First-principles data

[r²SCAN] PdAgZn4 (space group C2/m): average atomic basin volume of palladium from Bader analysis = 17.5 Å³, average atomic basin volume of silver from Bader analysis = 17.4 Å³, average atomic basin volume of zinc from Bader analysis = 13.0 Å³
[r²SCAN] BaIn2Sn8 (space group C2/m): average atomic basin volume of barium from Bader analysis = 31.6 Å³, average atomic basin volume of indium from Bader analysis = 27.3 Å³, average atomic basin volume of tin from Bader analysis = 31.1 Å³
[r²SCAN] Zr₂ScAs₂ (space group P4/mbm): average atomic basin volume of scandium from Bader analysis = 13.0 Å³, average atomic basin volume of zirconium from Bader analysis = 17.3 Å³, average atomic basin volume of arsenic from Bader analysis = 24.9 Å³
[r2SCAN+U] Cu₃Sr₂O₄Cl₂ (space group I4/mmm): average atomic basin volume of strontium from Bader analysis = 17.8 Å³, average atomic basin volume of copper from Bader analysis = 11.8 Å³, average atomic basin volume of oxygen from Bader analysis = 13.2 Å³, average atomic basin volume of chlorine from Bader analysis = 32.6 Å³
[r2SCAN+rVV10] C₄H₈Cl₂NpO₃ (space group C2/c): average atomic basin volume of neptunium from Bader analysis = 15.3 Å³, average atomic basin volume of hydrogen from Bader analysis = 6.4 Å³, average atomic basin volume of carbon from Bader analysis = 8.4 Å³, average atomic basin volume of oxygen from Bader analysis = 14.9 Å³, average atomic basin volume of chlorine from Bader analysis = 30.7 Å³
[r²SCAN] Ir₆Ni₂Mn (space group P1̄): average atomic basin volume of manganese from Bader analysis = 9.2 Å³, average atomic basin volume of nickel from Bader analysis = 9.9 Å³, average atomic basin volume of iridium from Bader analysis = 15.2 Å³
[r²SCAN] Am₃O₄Br (space group Cmcm): average atomic basin volume of americium from Bader analysis = 19.2 Å³, average atomic basin volume of oxygen from Bader analysis = 14.7 Å³, average atomic basin volume of bromine from Bader analysis = 34.4 Å³
[r²SCAN] RhCr₅V₆ (space group Immm): average atomic basin volume of vanadium from Bader analysis = 11.1 Å³, average atomic basin volume of chromium from Bader analysis = 13.6 Å³, average atomic basin volume of rhodium from Bader analysis = 19.5 Å³
[r²SCAN] BaPd2InGa (space group P4/nmm): average atomic basin volume of barium from Bader analysis = 25.6 Å³, average atomic basin volume of palladium from Bader analysis = 24.0 Å³, average atomic basin volume of indium from Bader analysis = 22.8 Å³, average atomic basin volume of gallium from Bader analysis = 17.4 Å³
[r²SCAN] Bi₂Ag₄O₅ (space group Pnna): average atomic basin volume of silver from Bader analysis = 18.9 Å³, average atomic basin volume of bismuth from Bader analysis = 21.4 Å³, average atomic basin volume of oxygen from Bader analysis = 12.7 Å³
[r²SCAN] Cu5Sn (space group C2): average atomic basin volume of copper from Bader analysis = 12.4 Å³, average atomic basin volume of tin from Bader analysis = 16.8 Å³
[r²SCAN] AgY₄SeS₂ (space group P2/m): average atomic basin volume of silver from Bader analysis = 33.3 Å³, average atomic basin volume of yttrium from Bader analysis = 16.0 Å³, average atomic basin volume of selenium from Bader analysis = 31.5 Å³, average atomic basin volume of sulfur from Bader analysis = 27.7 Å³
[r2SCAN+rVV10] TlAg2ICl6 (space group P1): average atomic basin volume of thallium from Bader analysis = 18.1 Å³, average atomic basin volume of silver from Bader analysis = 20.5 Å³, average atomic basin volume of iodine from Bader analysis = 35.2 Å³, average atomic basin volume of chlorine from Bader analysis = 28.2 Å³
[r²SCAN] ordered Hf₁.₅Ti₀.₅CSe (space group P3m1): average atomic basin volume of hafnium from Bader analysis = 12.5 Å³, average atomic basin volume of titanium from Bader analysis = 9.5 Å³, average atomic basin volume of carbon from Bader analysis = 14.6 Å³, average atomic basin volume of selenium from Bader analysis = 23.0 Å³
[r²SCAN] Sn₂CoHf₂ (space group C2/m): average atomic basin volume of hafnium from Bader analysis = 16.1 Å³, average atomic basin volume of cobalt from Bader analysis = 16.7 Å³, average atomic basin volume of tin from Bader analysis = 24.6 Å³
[r²SCAN] NiY₈Se₃S₄ (space group R3̄m): average atomic basin volume of yttrium from Bader analysis = 15.8 Å³, average atomic basin volume of nickel from Bader analysis = 29.3 Å³, average atomic basin volume of selenium from Bader analysis = 30.8 Å³, average atomic basin volume of sulfur from Bader analysis = 28.1 Å³
[r2SCAN+rVV10] Bi₃In₂La (space group Cmmm): average atomic basin volume of lanthanum from Bader analysis = 24.8 Å³, average atomic basin volume of indium from Bader analysis = 26.7 Å³, average atomic basin volume of bismuth from Bader analysis = 34.5 Å³
[r2SCAN+rVV10] AuSrBaP (space group F4̄3m): average atomic basin volume of barium from Bader analysis = 25.4 Å³, average atomic basin volume of strontium from Bader analysis = 19.5 Å³, average atomic basin volume of gold from Bader analysis = 32.6 Å³, average atomic basin volume of phosphorus from Bader analysis = 34.7 Å³
[r²SCAN] W5RhIr6 (space group Immm): average atomic basin volume of tungsten from Bader analysis = 12.9 Å³, average atomic basin volume of rhodium from Bader analysis = 14.0 Å³, average atomic basin volume of iridium from Bader analysis = 16.4 Å³
[r2SCAN+rVV10] OsBr₂F₂ (space group Cmmm): average atomic basin volume of osmium from Bader analysis = 14.2 Å³, average atomic basin volume of bromine from Bader analysis = 27.2 Å³, average atomic basin volume of fluorine from Bader analysis = 14.7 Å³
[r2SCAN+rVV10] trigonal SbI₃: average atomic basin volume of antimony from Bader analysis = 23.0 Å³, average atomic basin volume of iodine from Bader analysis = 47.0 Å³
[r²SCAN] BaMnP2S8 (space group P-3): average atomic basin volume of barium from Bader analysis = 26.4 Å³, average atomic basin volume of manganese from Bader analysis = 9.5 Å³, average atomic basin volume of phosphorus from Bader analysis = 10.7 Å³, average atomic basin volume of sulfur from Bader analysis = 25.3 Å³
[r²SCAN] GaCa₂Si₃ (space group Imm2): average atomic basin volume of calcium from Bader analysis = 13.9 Å³, average atomic basin volume of gallium from Bader analysis = 23.1 Å³, average atomic basin volume of silicon from Bader analysis = 24.4 Å³
[r²SCAN] W₃Gd₂O₁₂ (space group Pbcn): average atomic basin volume of gadolinium from Bader analysis = 15.2 Å³, average atomic basin volume of tungsten from Bader analysis = 12.2 Å³, average atomic basin volume of oxygen from Bader analysis = 19.9 Å³